ullmannite-type IrBiS (uniaxially strained by -2.4% along [001]) was studied in HSE06 (remark: doubtful), where its orientationally averaged effective hole mass (harmonic average) equals 0.361 m0.
C6H4BCl3N2S [C2/m, No. 12] was studied in HSE06+D3(BJ) (remark: doubtful), where its orientationally averaged effective hole mass (harmonic average) equals 2.443 m0.
Within PBEsol, Sr4CaS5 [I4/mmm, No. 139] is found to have an orientationally averaged effective hole mass (harmonic average) of 0.495 m0, a G_Hill of 35.57 GPa, a modulus of elasticity (Hill average) of 87.64 GPa, a C11 of 99.08 GPa and a C12 of 45.09 GPa.
Within r2SCAN, Mg2Cd3S4Se [Imm2] (remark: doubtful) is found to have an orientationally averaged effective hole mass (harmonic average) of 0.531 m0.
Within r2SCAN+D3(BJ), C4H4GaI3N2 [P-1, No. 2] (-2.4% (010) biaxial strain) (remark: doubtful) is found to have an orientationally averaged effective hole mass (harmonic average) of 1.858 m0.
cubic calcium difluoride (uniaxially strained by -0.5% along [111]) was studied in PBEsol, where its orientationally averaged effective hole mass (harmonic average) equals 1.983 m0, its elastic strain energy equals 0.099 meV per atom and its σ (uniaxial, tension positive) equals -0.443 GPa.
Within mBJ, SrLa2SnO6 [R3, No. 146] (+2% (0001) biaxial strain) (remark: doubtful) is found to have an orientationally averaged effective hole mass (harmonic average) of 1.957 m0.
cubic perovskite potassium metaniobate (at a pressure of 12 GPa) was studied in HSE06 (remark: doubtful), where its orientationally averaged effective hole mass (harmonic average) equals 1.322 m0.
Tl2ZnF4 [I4/mmm] was studied in LDA, where its orientationally averaged effective hole mass (harmonic average) equals 1.545 m0.
Cu2ZnGeS3Te [P1, No. 1] (P1 atomic arrangement with 42% mixed pairs) was studied in r2SCAN (remark: doubtful: the gap is so narrow that the bands may be inverted), where its orientationally averaged effective hole mass (harmonic average) equals 0.438 m0.
Cu2ZnCdGa2S6 [P1, No. 1] (+2.4% (001) biaxial strain) was studied in r2SCAN, where its orientationally averaged effective hole mass (harmonic average) equals 0.494 m0 and its avg. in-plane stress (+ = tension) equals 3.475 GPa.
MnGeF4 [C2/c] was studied in HSE06, where its orientationally averaged effective hole mass (harmonic average) equals 2.454 m0 and its largest atomic spin magnetic moment equals 4.431 μ_B.
CaLa2HfO6 [R-3, No. 148] was studied in PBEsol, where its orientationally averaged effective hole mass (harmonic average) equals 1.920 m0 and its median of the energy distribution of optical transitions equals 8.129 eV.
Within r2SCAN, α-SrSiO3 [C2/c] (-0.5% biaxial strain in the (010) plane) (remark: doubtful) is found to have an orientationally averaged effective hole mass (harmonic average) of 4.379 m0.
Mg5CdS2Se4 [P1] was studied in mBJ, where its orientationally averaged effective hole mass (harmonic average) equals 0.762 m0.
NaNCO [R3m, No. 160] was studied in vdW-DF-cx, where its orientationally averaged effective hole mass (harmonic average) equals 2.447 m0.
Within r2SCAN, Sb7O5F11 [C2, No. 5] (remark: doubtful) is found to have an orientationally averaged effective hole mass (harmonic average) of 3.495 m0.
Within r2SCAN+D3(BJ), C6H5FN2 [P-1, No. 2] (remark: doubtful) is found to have an orientationally averaged effective hole mass (harmonic average) of 4.382 m0.
Within AM05, KAgC2N2 [R-3m] (-1% uniaxial strain along [1-100]) (remark: doubtful) is found to have an orientationally averaged effective hole mass (harmonic average) of 2.857 m0.
Within HISS, C10H24Cu2N4O8 [P-1, No. 2] (at a pressure of 1 GPa) (remark: not the ground state; doubtful) is found to have an orientationally averaged effective hole mass (harmonic average) of 2.361 m0.
Pb3CdSe2Te2 [R-3m, No. 166] (-0.75% (11-20) biaxial strain) was studied in PBEsol, where its orientationally averaged effective hole mass (harmonic average) equals 0.393 m0, its elastic strain energy equals 0.801 meV per atom and its avg. in-plane stress (+ = tension) equals -0.557 GPa.
Cu4FeSi2S7 [C2, No. 5] was studied in TASK (remark: not the ground state; doubtful), where its orientationally averaged effective hole mass (harmonic average) equals 3.897 m0.
Within r2SCAN, Cd4SnO5 [I4, No. 79] is found to have an orientationally averaged effective hole mass (harmonic average) of 1.275 m0.
InScZnO4 [R3m, No. 160] (+1% (0001) biaxial strain) was studied in revTPSS, where its orientationally averaged effective hole mass (harmonic average) equals 2.296 m0.
ZnGaAlS4 [I-4] (at 2 GPa) was studied in LDA, where its orientationally averaged effective hole mass (harmonic average) equals 0.452 m0.
Within rVV10, GaNF [C2/m, No. 12] is found to have an orientationally averaged effective hole mass (harmonic average) of 2.325 m0.
tetragonal bismuthyl bromide was studied in rev-vdW-DF2, where its orientationally averaged effective hole mass (harmonic average) equals 1.065 m0.
Within PBEsol, orthorhombic-I ZrO2 [Pbca] (+1.6% biaxial strain in the (001) plane, other dimensions held) is found to have an orientationally averaged effective hole mass (harmonic average) of 2.112 m0, an elastic strain energy of 8.001 meV per atom and an avg. in-plane stress (+ = tension) of 7.519 GPa.
K2NaUBr6 [Fm-3m, No. 225] was studied in r2SCAN (remark: doubtful), where its orientationally averaged effective hole mass (harmonic average) equals 7.716 m0.
Within PBEsol, Ga2SiO5 [Pnma] is found to have an orientationally averaged effective hole mass (harmonic average) of 2.985 m0.
Within PBEsol, Fr4AgBr3 [Cmmm, No. 65] is found to have an orientationally averaged effective hole mass (harmonic average) of 1.293 m0, a G_Hill of 4.76 GPa, a modulus of elasticity (Hill average) of 12.42 GPa, a median of the energy distribution of optical transitions of 6.623 eV and a Voigt-Reuss-Hill Poisson ratio ν_VRH of 0.306.
K2Hf2O5 [C2/m, No. 12] was studied in PBEsol (remark: doubtful), where its orientationally averaged effective hole mass (harmonic average) equals 2.670 m0.